First-principles data

tetragonal MgZr₂As₂ (P4/mbm, tetragonal), Ti_Zr defect, site fraction 1/12 / PBEsol / substitution energy 0.52 eV